Computed values

compound; symmetry; case; method; remark; specific surface energy [J m⁻²]
Al3Au2Hf3Ir(10-10) surface; P-62m; slab thickness = 11.6 Å; HISS; doubtful: it includes the strain energy of another functional's geometry; 2.08
Nb2Pt(101) surface; I4/mcm; slab thickness = 8.0 Å; hybrid DFT (HSE06); doubtful: it includes the strain energy of another functional's geometry; 2.57
KCN; Cc; (010) surface, 8.7 Å film; DFT (LDA); doubtful: it includes the strain energy of another functional's geometry; 0.28
BiInS3(001) surface; Pnma; slab thickness = 19.5 Å; hybrid DFT (HSE06); -; 0.08
BCPdY(100) surface; P4/nmm; slab thickness = 7.4 Å; DFT-PBEsol; -; 1.92
CuMo(110) surface; P4/mmm; slab thickness = 3.6 Å; DFT-PBEsol; -; 2.22
Sc6Te2Zn(10-10) surface; P-62m; slab thickness = 13.3 Å; DFT-PBEsol; -; 1.04
half-Heusler ErNiSb(110) surface; -; slab thickness = 4.4 Å; PET-OMat-S (machine-learned potential); -; 1.13
BaAu5; P6/mmm; (10-10) surface, 12.0 Å film; r2SCAN+rVV10; doubtful: it includes the strain energy of another functional's geometry; 1.22
CaGeO3(11-20) surface; R-3; slab thickness = 10.3 Å; rigid-ion Morse (force field); -; 1.36
CdNa2O4Ti(100) surface; I-4; slab thickness = 12.7 Å; MACE-MPA-0 (machine-learned potential); -; 0.86
CoGa2(001) surface; Cmcm; slab thickness = 22.4 Å; HISS; doubtful: it includes the strain energy of another functional's geometry; 1.47